First-principles data

At the r2SCAN+D3(BJ) level, eta-AuSn4 (space group Ccce) (+1.6% biaxial strain in the (001) plane) shows a calculated energy band gap of 0.00 eV.

At the PET-OMat-S (machine-learned potential) level, CaAgSb (space group F-43m) shows an aggregate compressional wave velocity V_P of 3.778 km s⁻¹, an aggregate shear-wave velocity V_S of 2.032 km s⁻¹ and a Debye temperature from elastic constants of 225.9 K.